Simulation summary

Task: estimate the r²SCAN+D3(BJ)-ATM result for the (010) surface of V4Pd (Fmmm) (4.2 Å film).
Answer: surface energy 2.64 J/m2

Task: estimate the DFT (r2SCAN) result for the (100) surface of TiRhCu2 (I4/mmm) (5.3 Å film).
Answer: surface energy 2.37 J/m2

Task: estimate the DFT (PBEsol) result for the (001) surface of InNbO4 (P2/c) (10.3 Å film).
Answer: surface energy 1.26 J/m2

Q: What does r²SCAN+SOC give for the (100) surface of LaRu2GeP (I4mm) (6.2 Å film)?
A: The surface energy is 1.88 J/m2.

Task: estimate the PET-OMat-S (machine-learned potential) result for the (110) surface of Ti4CuGa5 (P4/m) (13.1 Å film).
Answer: surface energy 1.82 J/m2

Q: What does vdW-DF2 give for the AgSnCrSe3 (010) surface (#63) (14.4-Å-thick slab) (remark: doubtful: it includes the strain energy of another functional's geometry)?
A: The surface energy is 0.21 J/m2.

Q: What does hybrid DFT (HSE06) give for the ordered Mg0.5Hg0.5O (001) surface (#15) (8.0-Å-thick slab)?
A: The surface energy is 0.26 J/m2.

Q: What does r²SCAN+SOC give for the MgYPt2Si2 (11-20) surface (#164) (6.3-Å-thick slab)?
A: The surface energy is 1.57 J/m2.

Task: estimate the hybrid DFT (HSE06) result for the TaNi6Cu5 (001) surface (#10) (18.4-Å-thick slab) (remark: doubtful: it includes the strain energy of another functional's geometry).
Answer: surface energy 1.56 J/m2

Q: What does DFT (PBEsol) give for the HfAg3 (100) surface (#129) (9.6-Å-thick slab)?
A: The surface energy is 1.52 J/m2.

Task: estimate the HISS result for the Pd3In (0001) surface (#194) (6.8-Å-thick slab) (remark: doubtful: it includes the strain energy of another functional's geometry).
Answer: surface energy 1.25 J/m2

Q: What does DFT (r2SCAN) give for the (110) surface of Sc2PdZn6 (C2/m) (9.5 Å film)?
A: The surface energy is 1.23 J/m2.

Task: estimate the hybrid DFT (HSE06) result for the Nb2TiVO8 (010) surface (#65) (10.0-Å-thick slab) (remark: doubtful: it includes the strain energy of another functional's geometry).
Answer: surface energy 0.38 J/m2

Q: What does DFT (PBEsol) give for the W2TiVO8 (010) surface (#44) (10.1-Å-thick slab) (remark: doubtful)?
A: The surface energy is 1.01 J/m2.

Task: estimate the DFT (r2SCAN) result for the Sr2CuO2ClI (100) surface (#107) (5.9-Å-thick slab).
Answer: surface energy 0.93 J/m2

Task: estimate the MACE-MPA-0 (machine-learned potential) result for the MnIr3 (11-20) surface (#187) (6.7-Å-thick slab).
Answer: surface energy 2.64 J/m2